crystal & symmetry & case & functional & remark & E_f [eV] \\
\hline
Pd13Sn2 & P-1 & neutral Pd-on-Sn antisite, 30-atom cell, Pd-rich & PBEsol & - & 0.03 \\
orthorhombic VPt5Ni6 & Immm & neutral point defect Va_Ni (next to 4 Ni, 6 Pt and 2 V), 36-atom supercell, elemental reference states & PBEsol & - & 1.28 \\
cubic barium aluminum tantalate & Fm-3m & neutral point defect Ta_Al, 40-atom supercell, elemental reference states & PBEsol & - & 2.14 \\
K2Hg2AsSb & P3m1 & neutral As-on-Sb antisite, 24-atom cell, from the pure elements & HSE06 & doubtful: it includes the strain energy of another functional's geometry & -0.17 \\
tetragonal MnCoPdNi & P4_2/mmc & neutral point defect Mn_Co, 32-atom supercell, elemental reference states & r²SCAN & doubtful: it includes the strain energy of another functional's geometry & -0.20 \\
Cs2Cd2AsBi & P4mm & neutral As vacancy, 24-atom cell, from the pure elements & PET-OMat-S (machine-learned potential) & - & 1.76 \\
monoclinic CuCd2GaS4 & Cm & neutral point defect Cd_Ga, 32-atom supercell, elemental reference states & r²SCAN+D4 & - & 0.38 \\
trigonal SrCuTeO6 & P312 & neutral point defect Sr_i, 27-atom supercell, elemental reference states & r²SCAN+D3(BJ) & - & -6.85 \\
monoclinic ordered Mg0.5Cd0.25Zn0.25Te & Cm & neutral point defect Cd_Zn, 32-atom supercell, elemental reference states & PBEsol+D3(BJ) & doubtful: it includes the strain energy of another functional's geometry & -0.24 \\
orthorhombic K2P3 & Fmmm & neutral point defect P_i, 30-atom supercell, P-rich conditions & LDA & doubtful: it includes the strain energy of another functional's geometry & 0.94 \\
tetragonal MnCoGa2 & I4/mmm & neutral point defect Va_Mn, 32-atom supercell, elemental reference states & PBEsol & - & -0.17 \\
cubic ordered NaBr0.25I0.75 & Pm-3m & neutral point defect Va_Br, 32-atom supercell, elemental reference states & vdW-DF & - & 4.87 \\
orthorhombic Sr5Pb3F & Fmmm & neutral point defect Va_Pb (9-fold site), 36-atom supercell, elemental reference states & PBEsol & - & 1.04 \\
rhombohedral MgScS2 & R-3m & neutral point defect S_i, 28-atom supercell, elemental reference states & LDA & doubtful: it includes the strain energy of another functional's geometry & 0.85 \\
tetragonal SrPtAl6 & P4/mmm & neutral point defect Va_Sr, 32-atom supercell, elemental reference states & SevenNet-l3i5 (machine-learned potential) & - & 2.12 \\
Zr8In2C3N3 & P-3m1 & neutral Zr-on-In antisite, 48-atom cell, from the pure elements & r²SCAN+D3(BJ) & - & 1.58 \\
rhombohedral Ca2Pt3Zn & R-3m & neutral point defect O_i, 24-atom supercell, elemental reference states & SOGGA11 & doubtful: it includes the strain energy of another functional's geometry & -0.12 \\
hexagonal ordered VW0.5Mo0.5S4 & P-6m2 & neutral point defect W_i, 36-atom supercell, elemental reference states & PBEsol & doubtful: it includes the strain energy of another functional's geometry & 1.01 \\
KLaTi2O6 & Imm2 & neutral K-on-La antisite, 40-atom cell, from the pure elements & AM05 & doubtful: it includes the strain energy of another functional's geometry & 7.31 \\
trigonal Cd4HgZnS6 & P3m1 & neutral point defect Va_S (site 2 of 6), 36-atom supercell, elemental reference states & r²SCAN & - & 3.33 \\
trigonal ordered Mg0.375Cd0.25Zn0.375O & P3m1 & neutral point defect Va_Zn (site 2 of 3), 48-atom supercell, elemental reference states & PBEsol & - & 5.52 \\
rhombohedral ordered Mg1.5Zn1.5La & R3m & neutral point defect La_Mg (next to 4 La, 4 Mg and 6 Zn), 32-atom supercell, elemental reference states & PBEsol+D3(BJ) & doubtful: it includes the strain energy of another functional's geometry & 0.71 \\
tetragonal BeInAlSe4 & I-4 & neutral point defect Al_Be, 56-atom supercell, elemental reference states & PET-MAD-S 1.6 (machine-learned potential) & - & -0.24 \\
rhombohedral Cd5ZnS3Se3 & R3 & neutral point defect Va_Cd (site 1 of 3), 24-atom supercell, elemental reference states & PET-OMat-S (machine-learned potential) & - & 3.23 \\
rhombohedral Y4Cu2ZnGa & R-3m & neutral point defect Va_Y (next to 4 Cu, 3 Ga and 1 Zn), 32-atom supercell, elemental reference states & r²SCAN+SOC & doubtful: it includes the strain energy of another functional's geometry & 2.29 \\
hexagonal Nb2Ni3Si & P6_3/mmc & neutral point defect Va_Si, 36-atom supercell, elemental reference states & r²SCAN+rVV10 & doubtful: it includes the strain energy of another functional's geometry & 4.14 \\
orthorhombic ordered In0.25Al0.75As0.5Sb0.5 & Cmm2 & neutral point defect Va_As, 32-atom supercell, elemental reference states & LDA & doubtful: it includes the strain energy of another functional's geometry & 3.31 \\
PdCu & R-3m & neutral Cu vacancy, 32-atom cell, Pd-rich & r²SCAN & - & 1.02 \\
cubic V6IrAu & Pm-3 & neutral point defect Au_V, 32-atom supercell, elemental reference states & PBEsol & - & 0.93 \\
W2Mo2S5Te3 & P3m1 & neutral Te vacancy (site 2 of 3), 48-atom cell, from the pure elements & r²SCAN+rVV10 & - & 1.95 \\
hexagonal CoFe & P-6m2 & neutral point defect Va_Co, 36-atom supercell, Co-rich conditions & BEEF-vdW & doubtful: it includes the strain energy of another functional's geometry & 1.73 \\
hexagonal CaCu2Zn3 & P6/mmm & neutral point defect Va_Ca, 36-atom supercell, elemental reference states & r²SCAN & - & 2.83 \\